Calculated properties

## tetragonal Ga8Si (P42/n, #86)
r2SCAN results
magnetic moment: 0.00 μB/atom

## trigonal Ba3Cu2Ga (P3m1, #156)
r2SCAN results
maximum local magnetic moment: 0.08 Bohr magnetons
μ0M: 0.00 T
abs(P(EF)): 1 %
ferromagnetic stabilization energy relative to the lowest competing magnetic order: 26 meV per magnetic atom

## hexagonal Bi2Cu2Se5 (P63/mmc, #194)
r²SCAN+rVV10 results
magnetic moment: 0.00 μB/atom

## monoclinic HfZrSnO6 (P21/c, #14)
r²SCAN+rVV10 results
formation energy: -3.17 eV atom⁻¹

## Cr3MnSi4 (R3)
r2SCAN results
mean atomic volume: 12.1 Å³ per atom

## monoclinic Ga2HfO3 (C2/m, #12)
r2SCAN results
magnetic moment: 0.00 μB/atom

## rhombohedral Mg2HgCdTe4 (R3m, #160)
HSE06, with r²SCAN's spin-orbit correction results
computed absorber band gap in the cell: 1.05 eV

## (1 1 1)-oriented tetragonal Cr2Mn2Ir3Pt surface (P-4m2, #115)
r2SCAN results
surface energy: 2.39 J m-2